| crystal | symmetry | case | theory | remark | result |
|---|---|---|---|---|---|
| amorphous Al2O3 at zero adsorbate coverage | - | ligand transfer O* + Hacac → O-H* + acac*, which hands acac to a top Al atom (originally bonded to 3 O), periodic surface cell, 1.11 nm² in area | HSE06-D3(BJ)//r2SCAN+rVV10 | not checked against measurements; one patch of a glass that a learned potential made | reactant adsorption energy before reaction (negative means binding) -1.78 eV; ΔE from the separated reactants to the product -2.76 eV; reaction energy (from the separated reactants to the product, in the surface's lowest form found) -3.08 eV |
| bare RuAl(110) | - | O atom (in C6H15O3Si; bonded to C and Si, and to Ru of the surface) of reacted Si(OEt)4 (split into C6H15O3Si (on Al and Ru) and C2H5O (on Al and Ru)), coverage 1.00 per nm² | r2SCAN ΔSCF on r2SCAN+rVV10 geometries | not checked against measurements; other products may be lower | core-level O 1s binding-energy shift (relative to O bonded to C and Si in gaseous Si(OEt)4, after adding the adsorbate-free surface's work function) -0.61 eV; initial-state part of the O 1s shift (relative to O bonded to C and Si in gaseous Si(OEt)4, after adding the adsorbate-free surface's work function) 1.99 eV; final-state (screening) part of the O 1s shift (relative to O bonded to C and Si in gaseous Si(OEt)4, after adding the adsorbate-free surface's work function) -2.60 eV |
| amorphous oxide with a metal composition of In:Ga:Zn = 5:1:3 | - | Zn atom (neighbours O at 1.90, 1.93, 1.94 and 2.03 Å; nearest metal Zn at 2.90 Å; 2.32 Å from the defect) at interstitial H (charge +1; as a hydroxyl; nearest metals Zn at 2.3 Å, Zn at 2.6 Å, In at 2.6 Å, In at 2.6 Å and Ga at 2.8 Å) | HSE06 on r2SCAN geometries | such values missed their lab check; a learned potential made the glass | ⁶⁷Zn quadrupole coupling C_Q (eQV_zz/h) 17.9 MHz; η_Q 0.10 |
| amorphous oxide with a metal composition of In:Ga:Zn = 1:3:2 | - | Ga atom (neighbours O at 1.80, 1.82 and 1.85 Å; H at 1.67 Å; nearest metal Ga at 2.83 Å; 1.67 Å from the defect) at an O vacancy holding one H (charge +1; as H on metal; the missing O was bonded to 2 Ga and 1 Zn; nearest metals Ga at 2.0 Å, Ga at 2.0 Å, Zn at 2.9 Å, Ga at 3.2 Å and Ga at 3.3 Å) | r2SCAN meta-GGA | such values missed their lab check; a learned potential made the glass | quadrupole interaction constant C_Q of the ⁷¹Ga nucleus 15.1 MHz; η_Q 0.87 |
| gaseous WO2Cl2⁻ | - | doublet, anion of: dichlorodioxotungsten | ωB97X-D3(BJ) | - | center-to-ligand W-O separation 1.725 angstrom; center-to-ligand W-Cl separation 2.367 angstrom; angle Cl-W-Cl 90 °; narrowest Cl–W–O angle 112 °; largest ∠Cl–W–O 113 °; angle O-W-O 114 ° |
| an isolated pair of neutral Ga and Sr atoms | - | lowest electronic state found, head-on collision, by centre-of-mass energy | scalar-relativistic MP2 | not checked against measurements | classical turning point at 1 eV 2.354 angstrom; classical turning point at 3 eV 2.087 angstrom; classical turning point at 10 eV 1.729 angstrom; classical turning point at 30 eV 1.399 angstrom; classical turning point at 100 eV 1.081 angstrom; classical turning point at 300 eV 0.827 angstrom |
| the aqueous oxidation of the Si-Ge bond of Si(OSiH3)3-GeH3 (a cluster model of SiGe under its native oxide) by H2O2 | - | 3 further explicit waters, etchant at 1 mol/L, multistep oxidation | ωB97M-V/SMD//B3LYP-D4 | this method missed its lab check; the change with temperature is unreliable; ωB97M-V's barriers for Ge and SiGe are far above those from measured etch rates | Gibbs free energy barrier at 80 °C (largest rise from the reactants or any preceding minimum) 119.1 kJ/mol; log10 of the Eyring rate constant per bond (s⁻¹) at 80 °C and 1 M etchant -4.8 |
| thermal ALD of CuAl2 on Al-terminated θ-CuAl2(001) from Cu(dmap)2, then AlH3(N(CH3)3) | - | doses: 10 Pa for 2 s then 100 Pa for 10 s, with 5 s purges, dmap: 1-dimethylamino-2-propoxide | a mean-field microkinetic model on rev-vdW-DF2 (worse than guessing on published processes) | this model missed its lab check; the precursor already loosens a ligand as it lands; the model has no sink for the precursor's carbon, so any that stays limits growth; some by-products' volatility is assumed; saturation is unsure, as dense layers rebuild the surface; the cycles deposit an excess of the co-reactant's metal, off the film's composition, with solid Al2O3 favoured; the co-reactant alone keeps depositing its own metal | net Al GPC at 300 °C 6.8e+06 atoms/nm²; net Cu GPC at 300 °C 1.3 atoms/nm²; net Al GPC at 400 °C 1e+07 atoms/nm²; net Cu GPC at 400 °C 1.2 atoms/nm² |
| Cl segregant at the Σ3 (112)[1-10] STGB in bcc Mo | - | solute coverage of one atom per 0.73 nm² | r2SCAN meta-GGA | only its sign was checked against measurements | free-surface minus interface segregation energy per solute atom (Rice-Wang, negative = embrittling), with the solute at its as-cleaved surface site -4.87 eV; change in work of separation per unit area (solute left in its as-cleaved position) -1.07 J/m2 |
| gas-phase reaction AlMeCl2(NMe3) → AlMeCl2 + NMe3 | - | - | ωB97M-V//PBE0-D3(BJ) | this method missed its lab check | bond strength as the dissociation enthalpy at T = 298 K 157.1 kJ/mol; Gibbs energy change on reaction at 298 K and 1 bar 105 kJ/mol; Gibbs energy change on reaction at 500 K and 1 bar 70 kJ/mol; Gibbs energy change on reaction at 700 K and 1 bar 36 kJ/mol |
| clean CoSi2(111) with the surface stacking sequence Si/Co/Si | - | surface Co atom (bonded to H and 7 Si; 0.5 Å below the adsorbate-free surface's top heavy atom) beside reacted SiH3(NMe2) (split into C2H8NSi (on Co and Si) and H (on Co and Si)), surface coverage 0.91 nm⁻² | PBEsol ΔSCF on r2SCAN+rVV10 geometries | its lab check passed, but had no case like this; its calibration, in a metal, may not carry over; other products may be lower | Fermi-referenced Co 2p3/2 XPS binding energy calibrated to a single measured peak 778.50 eV |
| reaction cyclo[CH2CH2CHCHCH]* → CpH* + H* on Ni-terminated δ-Ni2Si(100) (axes b < a < c) | - | - | optB88-vdW//rev-vdW-DF2 | the same calculation in rev-vdW-DF2 missed its lab check | activation energy from the adsorbed reactant 0.27 eV |
| clean MgO(100) | - | ligand transfer O* + NbF5 → O-NbF4* + F*, which hands F to a top Mg atom (originally bonded to 5 O), periodic surface cell, 1.41 nm² in area | HSE06-D3(BJ)//r2SCAN+rVV10 | not checked against measurements | reactant adsorption energy before reaction (negative means binding) -3.31 eV; ΔE from the separated reactants to the product -0.68 eV |
| rearranged form of amorphous InGaZnO4 with OH, after adsorbing 0.9 HF per nm² | - | removal of one surface atom as H2O(g), 1.16 nm² cell | RPBE//r2SCAN+rVV10 | not checked against measurements; an upper bound; one patch of a glass that a learned potential made | E_rem, lowest value among the sites found, any ligands sourced from the surface 1.00 eV |
| amorphous oxide with a metal composition of In:Ga:Zn = 2:1:1 | - | O atom (bonded to 3 In; to 4 In without the defect; 2.98 Å from the defect) at an O vacancy (charge +2; the missing O was bonded to 3 In and 1 Zn; nearest metals Zn at 2.1 Å, In at 2.2 Å, In at 2.8 Å, In at 2.9 Å and Ga at 3.1 Å) | r2SCAN meta-GGA | such values missed their lab check; a learned potential made the glass; includes a lasting rearrangement of the glass | electric quadrupole coupling constant C_Q of the O-17 nucleus 5.67 MHz; η_Q 0.18 |
| amorphous gallium zinc oxide with an atomic Ga:Zn ratio of 1:5 | - | O atom (bonded to 1 Ga and 3 Zn; 3.07 Å from the defect) at interstitial H (charge -1; as H on metal; nearest metals Zn at 1.6 Å, Zn at 1.8 Å, Zn at 2.6 Å, Ga at 2.9 Å and Zn at 3.2 Å) | LAK on r2SCAN geometries | such values missed their lab check; a learned potential made the glass; usually not the lowest form at this charge | electric quadrupole coupling constant C_Q of the O-17 nucleus -2.93 MHz |
| Sc/Ta-substituted SrHfO3 in the perovskite structure (1 Hf-site Sc and 1 Hf-site Ta per 8 f.u.) | - | space group P-1, lowest-energy configuration sampled, fully relaxed at zero pressure | DD-PBE0 on r2SCAN+rVV10 geometries | not checked against measurements | calculated bandgap 5.59 eV |
| mono-F-terminated Si(100)-(2×1) (one F bonded to each dimer atom) | - | etch step (*Si)2(*SiF)SiF + HF(g) → (*Si)2SiF2 + *SiHF (HF breaking the Si-Si dimer bond), periodic surface cell, 1.18 nm² in area | transition-state theory on RPBE//r2SCAN+rVV10 | r2SCAN+rVV10 missed its lab check on barriers | log10 of the reaction rate per free site (s⁻¹) from the gas at 1 Torr and 25 °C -21.7; log10 of the reaction rate per free site (s⁻¹) from the gas at 1 Torr and 250 °C -11.0; log10 of the reaction rate per free site (s⁻¹) from the gas at 1 Torr and 600 °C -5.2 |
| interstitial H near the interfaces of SiO2 on 4H-SiC(0001) and (000-1) | - | 2.0 Å into the amorphous SiO2 from interface 2, the C face, (000-1), of 4H-SiC against SiO2, bonded to 1 O at charge +1, bonded to 1 C at charge -1 | TASK | one site in one model; a metastable level in HSE06; the H stays a proton, with its electrons on the stack's own atoms; the same calculation in HSE06 missed its lab check | position of the +1/0 charge transition level relative to the valence-band maximum of 4H-SiC 0.69 eV |
| an isolated pair of neutral Li and Ag atoms | - | lowest electronic state found, spin-unrestricted | scalar-relativistic r2SCAN | - | ⟨S²⟩ value at R = 0.8 Å 0.00; ⟨S²⟩ value at R = 0.9 Å 0.00; ⟨S²⟩ value at R = 1 Å 0.00; ⟨S²⟩ value at R = 1.1 Å 0.00; ⟨S²⟩ value at R = 1.2 Å 0.00; ⟨S²⟩ value at R = 1.3 Å 0.00 |
| dried amorphous SiO2, with strained, exposed Si and 1.4 free OH per nm² | - | F atom (in F3Si; bonded to Si; one of 3 alike) of reacted SiF4 (split into F3Si (on O) and F (on Si)), coverage 0.69 per nm² | HSE06 ΔSCF on r2SCAN+rVV10 geometries | not checked against measurements; one small patch, and a learned potential made the glass; the surface is metastable, as it has a lower form; other products may be lower | F 1s binding energy minus that of F bonded to Si in gaseous SiF4 -1.31 eV |
| SiO2 on (001)-oriented Si | - | Si dangling bond (backed by three Si, a model of the Pb1 centre) near the interface, 0.6 Å into the Si from interface 2, total charge +1, reaction: Si-H → bare Si + H in a nearby bond | HSE06 + transition-state theory with a kT/h prefactor | one path at one site in one model; this method missed its lab check | zero-point-corrected log10 of the reverse reaction rate in s⁻¹ at 125 °C 5.1; zero-point-corrected log10 of the reverse reaction rate in s⁻¹ at 400 °C 8.5 |
| an adlayer of N(CH3)2 on Si-terminated tetragonal MoSi2(112) | - | 1.24 nm² cell | RPBE//rev-vdW-DF2 | not checked against measurements; the surface itself rearranges | average formation energy ΔE_form per adsorbed species at 5.6 adsorbates/nm², with gaseous CH4, NH3 and H2 as references 2.49 eV; average formation energy ΔE_form per adsorbed species at 6.5 adsorbates/nm², with gaseous CH4, NH3 and H2 as references 2.89 eV |
| β-phase Si3N4(0001) with surface group densities of 6.0 nm⁻² (NH2) and 6.0 nm⁻² (NH) | - | reaction N-SiH2Cl* + NH3 → N-SiH2(NH2)* + HCl (co-reactant's ligand exchange; following N-H* + SiH2Cl2 → N-SiH2Cl* + HCl; the grafted Si is bonded to one NH of the surface), slab model with a 1.50 nm² lateral cell | rev-vdW-DF2//r2SCAN+rVV10 | not checked against measurements | reactant adsorption energy (negative if bound) -0.29 eV; overall reaction energy, from separated reactants to separated products 0.59 eV; reaction energy ΔE, separated reactants → adsorbed products (before desorption) 0.05 eV; ΔE_des of the gaseous product 0.53 eV |
| monoclinic HfO2 | P21/c | F on O's site next to interstitial H, on the O site with 3 Hf neighbours at a mean 2.08 Å, net spin 0 μB at charge +2 and 1 μB at charge +1 | HISS | one charge is never the lowest (negative U); the pair isn't bound at some charges; such values missed their lab check | vertical optical ionization energy, electron to the conduction band, initial charge state +1 1.65 eV |
| initially bare Cu(111), after adsorbing 4.6 S per nm² | - | reaction S(g) → S(surface), 0.66 nm² cell | RPBE//r2SCAN+rVV10 | r2SCAN+rVV10 missed its lab check | mean ΔE_rxn from zero up to this coverage -3.82 eV |
| zinc- and hafnium-codoped wurtzite Al0.67Sc0.33N, with 8.33% and 8.33% of cation sites occupied, respectively | - | zero pressure, one Al24Sc16Hf4Zn4N48 SQS | DFT-LDA | the same calculation in r2SCAN+rVV10 missed its lab check | basal-plane high-frequency permittivity ε_∞,11, 3 ∥ c 5.87; ε∞ (E ∥ c) 6.34 |
| amorphous oxide with a metal composition of In:Ga:Zn = 3:1:2 | - | O atom (bonded to 1 In, 1 Ga and 2 Zn; 3.15 Å from the defect) at an O vacancy holding one H (charge -1; as H on metal; the missing O was bonded to 1 In, 1 Ga and 2 Zn; nearest metals Zn at 1.9 Å, Ga at 1.9 Å, Zn at 2.4 Å, In at 3.2 Å and Ga at 3.4 Å) | r2SCAN meta-GGA | such values missed their lab check; a learned potential made the glass; it may ionize in a larger cell; metals trap two of the electrons, and in HSE06 such forms are almost never as stable as charge +1 | electric quadrupole coupling constant C_Q of the O-17 nucleus -2.51 MHz; η_Q 0.60 |
| amorphous gallium zinc oxide with an atomic Ga:Zn ratio of 1:2 | - | O atom (bonded to 1 Ga and 3 Zn at 1.87 to 2.11 Å), defect-free, melt-quenched sample 2 | LAK on r2SCAN geometries | such values missed their lab check; a learned potential made the glass | electric quadrupole coupling constant C_Q of the O-17 nucleus -2.17 MHz |
| B at the Σ11 (113) symmetric tilt boundary about [1-10] in fcc Ir | - | interstitial, 2.72 solute atoms/nm² | r2SCAN meta-GGA | - | d_min(B-Ir) 2.12 angstrom; Bader charge on the boron solute 0.33 e; extra boundary-normal displacement of the grains compared with the clean boundary (positive = expansion) 0.11 angstrom |
| amorphous HfO2 between TiN(001) electrodes with 5.2 more O per nm² | - | O atom (bonded to 4 Hf at 2.03 to 2.54 Å; 0.2 Å from the defect's centre; 4.2 Å into the amorphous HfO2 from the electrode's outer plane) at an O vacancy (4.2 Å into the amorphous HfO2 from the electrode's outer plane) in a stack | LAK ΔSCF on r2SCAN geometries | atoms' shifts narrowly missed their lab check; one small model of the interface; the stack has a lower, rebuilt form; includes a wider rearrangement of the stack; atoms move off their sites; the defect has rebonded away from its first site; the oxide's binding energies are probably too high | XPS binding energy of O 1s with respect to the Fermi level, calibrated to a single experimental line 530.38 eV |
| single arsenic atom substituted into the rhodium lattice 1.2 Å beneath the (110) face | - | arsenic relaxes away from the ideal site | r2SCAN+rVV10 on rescaled rev-vdW-DF2 geometries | the same calculation in rev-vdW-DF2 missed its lab check on pure metals | substitutional incorporation energy (As source: gaseous AsH3 minus 3/2 H2, Rh sink: crystalline Rh) -2.06 eV; segregation energy ΔE_seg referenced to a like site 5.2 Å beneath the surface (negative values favour this site) -1.21 eV |